PBE+D3(BJ) gives W$_{2}$Mo$_{2}$Se$_{3}$Te$_{5}$ (space group No. 6) ([100], [010] shear strain component = +3.38%) a density of states within about 0.4 eV of the Fermi level of 0.316 states/eV per atom, an energy relative to the unstrained cell of 4.565 meV/atom and a shear stress of 1.881 GPa.

DFT-PBE gives TiBiSc2O6 (space group R32, No. 155) (pressure: 2 GPa) a change in volume of -1.675 %.